First-principles data

Crystal, Space group, System, Theory, "r_min(Ge–As), charge state q = +1 [Å]", "off-center distance of the Ge dopant, charge state +1 [Å]"
cubic boron arsenide, F-43m, Ge_B, r²SCAN, 2.30, 0.03
CuAu-I GaAlAs2, -, "Ge_Ga, chemically ordered alloy", HSE, 2.45, 0.00